First-principles data

## N_ad on the Si-terminated NbSi2(10-12) slab already carrying 3.9 Cl adatoms per nm², supercell area of 1.53 nm²
rev-vdW-DF2 results
remark: this method missed its lab check on clean surfaces
formation energy ΔE_f with respect to gaseous NH3 and H2: -0.50 eV

## product complex of the gas-phase silylation Pt(acac)2 + SiHCl3 → Pt(SiCl3)(acac) + Hacac, singlet; Hacac: acetylacetone (enol), acac: acetylacetonate
ωB97X-D3(BJ) results
relative entropy at 298 K and 1 bar (vs. separated reactants): -151.0 J/(mol K)
net Hirshfeld charge on the first reactant moiety: 0.13 e

## borophosphosilicate glass (Si28B6P4O75, B:P:Si = 3:2:14), reaction Si-O + H2S → Si-SH + H-O of one molecule with one Si-O bond, at one 1.66 Å bond selected for a low transition-state energy, attacked Si coordinated by 4 O, leaving O by 1 P and 1 Si, Si–O–P angle 123°
transition-state theory on r2SCAN+rVV10 results
remark: not checked against measurements; the glass is a bond-switching model; other bonds change too; may be several orders of magnitude too high; no tunnelling or back reaction
base-10 logarithm of the unimolecular rate constant in s⁻¹ for reaction of the pre-reactive complex at 25 °C: -8.6

## gaseous RuCl2(OH), name: dichloro(hydroxo)ruthenium
G0W0@ωB97X-D3(BJ)//ωB97X-D3(BJ) results
remark: not checked against measurements; a ground state's spin is unsure
binding energy of occupied level 7, counted from the highest, with levels of like energy grouped: 12.4 eV
binding energy of occupied level 8, counted from the highest, with levels of like energy grouped: 12.4 eV
binding energy of occupied level 9, counted from the highest, with levels of like energy grouped: 12.8 eV
binding energy of occupied level 10, counted from the highest, with levels of like energy grouped: 12.9 eV
binding energy of occupied level 11, counted from the highest, with levels of like energy grouped: 13.2 eV
binding energy of occupied level 12, counted from the highest, with levels of like energy grouped: 13.4 eV

## 4H-SiC, O–Ti complex (OC–TiSi), 4H polytype, charge +1, spin 1/2, on the hexagonal site of C and the quasi-cubic site of Si, about Cs symmetry, nucleus: C with 3 Si at 1.85 to 1.86 Å and 1 Ti at 2.14 Å, 2.14 Å from the atom with the most spin
HSE06 results
A_iso(¹³C): -16.5 MHz
dipolar ¹³C hyperfine coupling constant T (A∥ = a_iso + 2T): -0.83 MHz
spin density integrated over the atom's Voronoi cell: 0.012 electrons
s-projected spin magnetization within the atom's PAW sphere: -0.003 electrons
p-projected spin magnetization within the atom's PAW sphere: -0.009 electrons

## (0001) surface of α-Al2O3, hydroxylated with 15.3 bridging OH per nm², reaction O-AlH2(NMe3)* + H2O → O-AlH(OH)(NMe3)* + H2 (co-reactant's ligand exchange; following O-H* + AlH3(NMe3) → O-AlH2(NMe3)* + H2; the grafted Al is bonded to one O and one OH of the surface), cell area 1.37 nm²
r2SCAN+rVV10 results
remark: this method missed its lab check on barriers
energy barrier relative to the adsorbed reactants: 0.43 eV
transition state energy E_TS referenced to the non-interacting reactants: -0.28 eV
E_a,rev (from adsorbed products): 1.13 eV

## one Sc atom on free-standing monolayer 1H-MoTe2 with one Te vacancy in the upper face
HSE06+rVV10 on r2SCAN+rVV10 geometries results
remark: the same calculation in r2SCAN+rVV10 missed its lab check
binding energy at the most stable site, relative to the free atom (positive = bound): 5.42 eV
energy at the penetration transition state, referenced to the free atom: -1.95 eV
relative energy of the deepest site (zero: adatom on pristine sheet): -3.85 eV
E_TS for penetration vs. adatom on the pristine sheet: -0.37 eV

## zinc-blende CdTe (space group F-43m), Mo on Cd's site, net spin 2 μB at charge +2 and 3 μB at charge +1
HSE06 results
remark: such barriers missed their lab check, and real ones can be far lower
electron capture barrier from Marcus theory (initial charge state +2): 0.36 eV
nonradiative hole capture barrier in the Marcus approximation, charge state +1 before capture: 0.00 eV

## non-crystalline In–Ga–Zn oxide with [In]:[Ga]:[Zn] = 1:1:4, O atom (bonded to 1 In, 1 Ga and 1 Zn at 1.81 to 2.06 Å), defect-free, melt-quenched sample 5
LAK on r2SCAN geometries results
remark: such values missed their lab check; a learned potential made the glass
¹⁷O quadrupole coupling constant (C_Q): 4.64 MHz

## N vacancy near the interface of a Si3N4 layer on the polar faces of GaN, 0.8 Å into the GaN from interface 2, the N face, (000-1), of GaN against Si3N4, at a site bonded to 3 Ga + 1 Si, Fermi level at the VBM of GaN, against N2 molecules
r2SCAN results
remark: one site in one model; not converged with the cell's size; not checked against measurements
E_f (q = -1): 5.80 eV
E_f (q = -2): 8.33 eV
E_f (q = -3): 11.10 eV

## carbon on the oxygen site with added hydrogen near the interface of a-Al2O3 on a-InGaZnO4, a-InGaZnO4 side of interface 2, d = 0.1 Å
HSE06 results
remark: one site in one model; the passivant doesn't stay bonded at the defect; its depth differs with its charge; not checked against measurements
detachment energy of hydrogen as a free atom, with the charge state staying at +1: 3.58 eV

## single W adatom on Cu(100) with 0.25 ML Au substituted into the top layer
r2SCAN+rVV10 results
remark: this method missed its lab check on metal adatoms; a lower site may have been missed; functionals disagree on its spin; the added element's arrangement is assumed; one such structure, met by chance
adsorption energy relative to the gas-phase atom after incorporation into or restructuring of the surface: -5.064 eV

## a-GeSe2, one Ne atom, at one cell's bottleneck, in a ring of 11 Ge and 11 Se atoms, centred 2.49 Å from the nearest atom of the undisturbed glass, closest contact Ne to Se 2.75 Å
PBE0-D3(BJ) on r2SCAN+rVV10 geometries results
remark: not checked against measurements; a learned potential made the glass; the top is approximate, as no saddle converged
overall permeation barrier along the optimal minimum-energy path (MEP) through the glass, referenced to the isolated gas species: 0.30 eV
E_a for diffusion (highest transition state on the easiest route through the glass vs. the most stable site): 0.38 eV

## bare, unpassivated (100) TiN, C atom (in C2H6N; bonded to 3 H and N; C-N 1.46 Å; one of 3 alike) of the adsorbed product of the step Hf(NMe2)3* → Hf(NMe2)2* + NMe2* (earlier: Hf(NMe2)4 dissociates at its bond to NMe2), surface concentration Γ = 0.86 nm⁻²
PBEsol ΔSCF on r2SCAN+rVV10 geometries results
remark: not checked against measurements; the program warned about the relaxation's electronic state; the product may have lower forms
core-level C 1s binding-energy shift (relative to C bonded to 3 H and N in gaseous Hf(NMe2)4, a mean over 8 such atoms, after adding the adsorbate-free surface's work function): -2.31 eV

## NbC (space group Fm-3m), Cl at a vacancy trap on the Nb sublattice, Cl at Nb vacancy, 5 Nb and 9 C neighbours, host C displaced off lattice sites, vacancy formation included, Cl2 gas and elemental Nb references
r2SCAN results
remark: not checked against measurements; the defect's cell may have distorted, which slightly raises its energy
solution energy E_sol excluding zero-point energy: 6.08 eV
heat of solution with zero-point correction: 6.12 eV

## diamond (C), Sn–H complex (Sn_C–H_i), μ_tot(q = +1) = 0 μB, μ_tot(q = 0) = 1 μB
DD-r2SCAN results
remark: the pair isn't bound at some charges; other motions may carry the capture; the carrier moves to other atoms on the way, and a lower barrier may exist; one vibration describes it poorly; such barriers missed their lab check, and real ones can be far lower
electron capture barrier from Marcus theory (initial charge state +1): 0.48 eV

## Al3Ru2 (space group I4/mmm), migration of the Ar interstitial, along the fastest diffusion direction, in the (001) plane
PBEsol + harmonic transition-state theory on rescaled r2SCAN geometries and vibrations results
remark: not checked against measurements; the small cell strains the interstitial, raising its energy; the small cell strains the saddle, raising its energy; a lower path may have been missed; most of the impurity would be trapped at vacancies, so a measured diffusivity would be lower
log10 of the diffusion coefficient in m²/s at 100 °C: -14.2
log10 of the diffusion coefficient in m²/s at 400 °C: -10.9
log10 of the diffusion coefficient in m²/s at 800 °C: -9.3
activation energy for diffusion from the Arrhenius slope at 400 °C: 0.56 eV
log₁₀[D₀/(m² s⁻¹)] at 400 °C: -6.7

## amorphous In2O3, O atom (bonded to 4 In at 2.20 to 2.34 Å), defect-free, melt-quenched sample 6
r2SCAN with semicore states results
remark: such values missed their lab check; a learned potential made the glass
¹⁷O quadrupole coupling constant (C_Q): -1.04 MHz

## gas-phase ligand-exchange reaction MoF5 + TiCl4 → MoClF4 + TiCl3F
ωB97X-D3(BJ) results
r(Mo–F) of the reacting bond in the first reactant: 1.81 Å
Mayer bond order of the reacting Mo-F bond in the first reactant: 0.96
q_Hirshfeld(Mo) in the first reactant: 1.08 e
reacting Ti-Cl bond distance in reactant 2: 2.16 Å
Mayer's bond order for the reacting titanium-chlorine bond in the second-listed reactant: 1.20
q_Hirshfeld(Ti) in reactant 2: 0.42 e

## hexagonal BN, C–Mg complex (CN–MgB), at the measured lattice, charge +1, spin 1/2, about Cs symmetry, nucleus: B with 3 N at 1.44 to 1.45 Å, 1.44 Å from the atom with the most spin, mean of 2 alike
DD-PBE0 on HSE06 geometries results
isotropic ¹¹B hyperfine coupling constant: -8.98 MHz
¹¹B anisotropic hyperfine constant b (A∥ = a + 2b): 3.55 MHz
e²qQ/h for ¹¹B: 3.70 MHz
spin density integrated over the atom's Voronoi cell: 0.005 electrons

## the aqueous cleavage of the Si-O bond of Si(OH)3-OC(O)CH3 (a cluster model of deposited SiO2) by HF with H3O⁺, 3 further explicit waters, etchant at 1 mol/L, its parts already together, associative path
ωB97M-V/C-PCM//B3LYP-D4 results
remark: this method missed its lab check; in ωB97M-V/SMD it lies below a neighboring minimum, so is no barrier from that side
Gibbs free energy of TS2 (Si–O bond cleavage) relative to the separated reactants at 25 °C: 2.0 kJ/mol

## non-crystalline In–Ga–Zn oxide with [In]:[Ga]:[Zn] = 3:1:2, In atom (with a share of the trapped electrons; neighbours O at 2.12, 2.22 and 2.26 Å; nearest metal Zn at 3.05 Å; 1.47 Å from the defect) at an O vacancy with one H 2.8 Å away (charge -1; as H on metal; the missing O was bonded to 2 In, 1 Ga and 1 Zn; the metals nearest to the vacant site are In at 1.5 Å, In at 2.1 Å, Zn at 2.2 Å, Ga at 2.2 Å and Ga at 3.4 Å)
LAK on r2SCAN geometries results
remark: such values missed their lab check, which had only other elements; a learned potential made the glass; metals trap two of the electrons, and in HSE06 such forms are almost never as stable as charge +1
¹¹⁵In C_Q: -308 MHz
electric field gradient asymmetry parameter: 0.45

## non-crystalline In–Ga–Zn oxide with [In]:[Ga]:[Zn] = 2:1:1, O atom (bonded to 1 In and 2 Ga; 3.00 Å from the defect) at an O vacancy (charge +2; the missing O was bonded to 1 In, 2 Ga and 1 Zn; nearest metals In at 1.9 Å, Ga at 2.2 Å, Zn at 2.2 Å, Ga at 2.3 Å and Zn at 2.9 Å)
HSE06 on r2SCAN geometries results
remark: such values missed their lab check; a learned potential made the glass
¹⁷O quadrupole coupling constant (C_Q): 5.12 MHz

## the gas-phase oxygen transfer IrCl(CO)3 + N2O → IrOCl(CO)3 + N2
transition-state theory with Eckart tunneling on ωB97M-V//ωB97X-D3(BJ) results
remark: this method missed its lab check on rates; part of the path wasn't followed, so the barrier may be higher; a far lower saddle may exist
log10 of the bimolecular rate constant in cm³/(molecule·s) at 100 °C (high-pressure limit): -39.9
log10 of the bimolecular rate constant in cm³/(molecule·s) at 200 °C (high-pressure limit): -34.1
log10 of the bimolecular rate constant in cm³/(molecule·s) at 300 °C (high-pressure limit): -30.4
log10 of the bimolecular rate constant in cm³/(molecule·s) at 400 °C (high-pressure limit): -27.7